With PET-OMAD-S (machine-learned potential), we obtain for orthorhombic Y3CuAg2Mg3 (Amm2) a GH of 20.37 GPa, a Hill Young's modulus EH of 54.29 GPa, a Poisson's ratio (Hill) of 0.333, a polycrystalline longitudinal sound velocity of 3.950 km s⁻¹, an isotropic aggregate VS of 1.979 km s⁻¹ and an elastic Debye temperature θD of 236.0 K.